First-principles data

formula	system	method	remark	log10 of the net turnover frequency in s⁻¹ at 150 °C, neglecting competing reactions	log10 of the net turnover frequency in s⁻¹ at 250 °C, neglecting competing reactions	log10 of the net turnover frequency in s⁻¹ at 350 °C, neglecting competing reactions
amorphous HfO<sub>2</sub> with 6.7×10¹⁴ OH/cm²	reaction O-H* + HfCl4 → O-HfCl3* + HCl at a full inhibitor layer of CF3C2H4SH (bound by CF3C2H4SH + OH* → C3H4SF3* + H2O; 3.3 per nm²), less one molecule per cell,, supercell area 1.19 nm², p<sub>gas</sub> = 10 Pa	transition-state theory on ωB97M-V//r²SCAN+rVV10	not checked against measurements; one patch of a glass that a learned potential made; with estimated vibrations	1.8	3.7	4.0